First-principles data

orthorhombic Sn$_4$InCs$_3$ (No. 36)
functional: r2SCAN meta-GGA
density: 4.22 g/cm³
energy above competing phases: 25 meV/atom
cohesive energy: 2.51 eV/atom